Computed values

HfO7RuSr3 (I4mm)
functional: r2SCAN meta-GGA
ΔHf: -2.85 eV atom⁻¹

CrH5K2 (P4/mmm)
functional: r2SCAN shifted to the HSE06 gap
static index of refraction (electronic only): 1.65
ε_inf: 2.73
589 nm refractive index: 1.69
Δn(λ → ∞): 0.019
birefringence at a wavelength of 589 nm: 0.024
constringence: 25

F6PbRa (R-3)
functional: r2SCAN meta-GGA
atomic volume: 15.9 A^3/atom

Ag4S8SnY3 (R-3m)
functional: r2SCAN meta-GGA
number of electrons in occupied 3p states per S atom: 4.8
S 3p-band center vs. EF (occupied states): -3.35 eV

Cu2F5 (P-1)
functional: r2SCAN meta-GGA
formation energy relative to the convex hull: 17 meV/atom
energy of cohesion: 3.46 eV atom⁻¹
density: 4.49 g/cc

barium cerium(IV) phosphate (C2)
functional: r2SCAN shifted to the HSE06 gap
n(589 nm) nearly ⊥ bc: 1.87
n (E ∥ b, λ = 589 nm): 1.97
principal refractive index at 589 nm (axis inclined 7° to c): 2.00

As2NaO6Rb (C2/c)
functional: HSE06 hybrid DFT
calculated minimum direct energy gap: 5.01 eV
calculated fundamental gap including spin–orbit effects: 4.98 eV

CoF6MgZn (P-31c)
functional: r2SCAN+U
average QTAIM charge of Mg: 1.81 e
average QTAIM charge of Zn: 1.52 e
average QTAIM charge of Co: 1.54 e
average QTAIM charge of F: -0.81 e